Computed values

Within DFT (r2SCAN), NaLi₅O₆ [Cm] is found to have a mean interatomic distance between lithium and its 5 nearest neighbouring atoms of 2.020 Å and a mean interatomic distance between sodium and its 5 nearest neighbouring atoms of 2.293 Å.